Simulation summary

We ran r2SCAN on H interstitial in amorphous InGaZnO₄ (cooling rate 270 K/ps) (168-atom sample no. 5, Fermi level at the conduction band minimum, against ½H2) (remark: a learned potential made the glass; the activation energy is too high, to judge by measurements) and found that its lowest formation energy plus long-range migration barrier (charge +1) is -0.13 eV.